## otherwise hydrogen-covered silicon (110) face, band of the Si-H stretch of SiH bonded to three Si (3 modes per cell) at the reacting site after the step PH3(g) → PH2* + H* (at two bonded surface atoms (bare Si and bare Si)), supercell cross-section 1.3 nm²
PBEsol results
remark: not checked against measurements; the product may have lower forms
infrared band strength per cell for out-of-plane polarisation: 22 km/mol

## cyclopentadienyl transfer from adsorbed Al(CH<sub>3</sub>CH(CH<sub>2</sub>)CH<sub>3</sub>)(Cp) to the Al/Ir-terminated IrAl(110) surface to leave adsorbed Al(CH<sub>3</sub>CH(CH<sub>2</sub>)CH<sub>3</sub>)
rev-vdW-DF2 results
remark: this method missed its lab check; the saddle is mainly another motion than the bond's breaking
E<sub>a</sub> from the adsorbed reactant: 0.76 eV

## the gas-phase dissociation MoOClI⁺ → MoClI + O⁺
ωB97M-V//ωB97X-D3(BJ) results
remark: not checked against measurements
0 K dissociation energy: 11.19 eV

## cubic titanium nitride (TiN) (Fm-3m, #225), Mo<sub>Ti</sub> defect, chemical potentials bounded by the elemental phases or spontaneous vacancy formation, competing compounds not considered
r2SCAN results
remark: not checked against measurements
Mo impurity formation energy in the Ti-rich limit, referenced to bulk Mo: 2.35 eV
Mo impurity formation energy in the N-rich limit, referenced to bulk Mo: 0.14 eV

## gas-phase reaction TaCl4(NEtMe) → TaHCl4 + MeN=CHMe
ωB97M(2)//PBE0-D3(BJ) results
remark: not checked against measurements
enthalpy of reaction at 298 K: 200.4 kJ mol⁻¹

## gas-phase ion-pair formation e⁻ + Mo(EtCp)2H2 → Mo(EtCp)H2⁺ (rearranged) + EtCp⁻ + e⁻
PBE0-D3(BJ)//ωB97X-D3(BJ) results
remark: not checked against measurements
thermodynamic threshold energy at 0 K: 9.63 eV

## gas-phase dissociation Si(SiMe3)F2 → Si(SiMe3)F + F
CCSD(T)//ωB97X-D3(BJ) results
remark: not checked against measurements
BDE at 0 K: 5.55 eV

## Cu (Fm-3m), free-standing 1.77 nm thick (110) film, 14 atomic layers
r2SCAN results
remark: this method missed its lab check on elements' work functions
work function: 4.43 eV

## P substituting for W at the coincidence interface of tetragonal WSi2(110) with Si-terminated 3C-SiC(111), one solute per 0.71 nm² of interface, lattice-matched at 4:9 surface cells with a 0.2° twist, mismatch strain of -1.7% and -2.5% taken up by SiC
r2SCAN results
remark: not checked against measurements; an idealized interface, with no sites tried inside the SiC
energy to move a solute from a substitutional site in bulk WSi<sub>2</sub> to the WSi<sub>2</sub> fracture surface (negative if bound): -4.83 eV

## SiMe3Cl adsorbed on bare β-Ga2O3(010), coverage 0.73 per nm², intact
rev-vdW-DF2//r2SCAN+rVV10 results
remark: not checked against measurements; the surface is metastable, as it has a lower form; at best metastable, as a reacted form is lower in r2SCAN+rVV10
adsorption energy, negative when adsorption is favourable: -0.93 eV

## hexagonal MoIr<sub>3</sub> (P6<sub>3</sub>/mmc, #194), r2SCAN-relaxed structure
PBEsol + Boltzmann transport with a constant mean free path results
remark: the same calculation in r2SCAN missed its lab check
apparent carrier density 1/(e·abs(⟨R<sub>H</sub>⟩)) at 295 K: 13.5 ×10²² cm⁻³
Hall mobility per nm of mean free path at 295 K: 0.506 cm² V⁻¹ s⁻¹

## beta-silicon nitride, (P<sub>Si</sub> + B<sub>Si</sub>) complex, charge 0, C1 symmetry, local vibrational mode: the 6th highest of 6, in a phonon gap
r2SCAN results
remark: may lie within the host's longitudinal optical band
normalized kinetic energy distribution (KED) weight in the mode for a neighboring N atom 1.61 Å away from the defect's B: 0.03
polar angle θ of the displacement relative to c (defect B): 57 deg

## rutile TiO2, (110) film strained 50% of the way to the lattice of RhO2, space group Cmm2
PBEsol results
remark: not checked against measurements
energy cost of straining the stress-free cell: 20.1 meV per formula unit
in-plane stress (σ<sub>xx</sub> + σ<sub>yy</sub>)/2 (tensile positive): 1.8 GPa
in-plane film strain due to the basal lattice mismatch (positive if tensile): -1.37 %
imposed in-plane lattice strain via the c-axis length (+ = tensile): 2.39 %

## isolated neutral Cd–In diatomic system, collision: head-on, energy: CM frame, electronic state: lowest found
scalar-relativistic ωB97M-V results
remark: not checked against measurements
classical turning point at 1 eV: 2.311 Å
classical turning point at 3 eV: 2.081 Å
classical turning point at 10 eV: 1.793 Å
classical turning point at 30 eV: 1.524 Å
classical turning point at 100 eV: 1.238 Å
classical turning point at 300 eV: 0.976 Å

## dissociation of gaseous Ir(CO)<sub>2</sub>(NO) into Ir(CO)(NO) and CO
r2SCAN-D4//ωB97X-D3(BJ) results
remark: not checked against measurements
BDE at 0 K: 1.82 eV

## [Al(C<sub>4</sub>H<sub>5</sub>O<sub>6</sub>)(H<sub>2</sub>O)<sub>4</sub>]2+ = [Al(C<sub>4</sub>H<sub>4</sub>O<sub>6</sub>)(H<sub>2</sub>O)<sub>4</sub>]+ + H+ (aqueous), ligand, in any protonation state: L-tartrate
r2SCAN-D4/SMD//B3LYP-D4 with 12 explicit outer waters results
remark: the same calculation in ωB97M-V/SMD missed its lab check; the method's mean absolute error on like measurements is 2.6 log units
pKa value at 25 °C: -1.1